Calculated properties

Compound, Space group, Method, Remark, ΔE_mix vs. P3m1 Sn3S4Se2 and P3m1 Sn3S4Te2 [meV per atom]
Sn3S4TeSe, P3m1, r2SCAN+rVV10, doubtful: it includes the strain energy of another functional's geometry, 0.703